Computed values

Crystal, Space group, System, Method, Remark, Effective mass of electrons [m₀]
ZrHfN₂Se, "C2/m, No. 12", -, DFT-r2SCAN, -, 0.42
Zn₂CaAs₂, "P3̄m1, No. 164", "(0001) biaxial strain, ε = -2%", DFT (LDA), -, 0.29
Be₃HgS₃Se, "R3m, No. 160", -, DFT-r2SCAN, -, 0.37
AlIn₃P₃Sb, "R3m, No. 160", -, DFT (LDA), doubtful: the gap is so narrow that the bands may be inverted, 0.05